DFT results

crystal; system; method; remark; result
hydroxylated monoclinic HfO2(001), with 7.6 bridging OH per nm²; "O atom (in MoO2; bonded to Mo) of the adsorbed product of the step O-H* + O-MoO2Cl* → (O)2MoO2* + HCl (earlier: MoO2Cl2 binds at O-H and loses Cl as HCl), coverage 0.95 per nm²"; PBEsol ΔSCF on r²SCAN+rVV10 geometries; "its lab check passed, but had no case like this; the product may have lower forms"; "binding energy E_b of the oxygen 1s level with respect to the vacuum level of the surface without adsorbates (calibrated to one measured line) 535.82 eV; O 1s CLS relative to the substrate component 0.42 eV"
silanol-terminated SiO2 (α-cristobalite, (101) face) with 4.9 single ≡Si–OH sites per nm²; "surface O atom (bonded to Si, and to Si of the adsorbate; 0.3 Å below the adsorbate-free surface's top heavy atom) beside the adsorbed product of the step O-Si(OEt)3* + O3 → O-Si(OEt)2(OCHMe-OOOH)* (earlier: Si(OEt)4 binds at O-H and loses OEt as EtOH), coverage = 0.61/nm2"; r²SCAN ΔSCF on r²SCAN+rVV10 geometries; "its lab check passed, but had no case like this; the product may have lower forms"; "binding energy E_b of the oxygen 1s level with respect to the vacuum level of the surface without adsorbates (calibrated to one measured line) 538.23 eV; O 1s CLS relative to the substrate component 0.25 eV; O 1s XPS shift due to initial-state effects, measured from the substrate's own peak 0.31 eV; O 1s final-state shift vs. the substrate line -0.06 eV"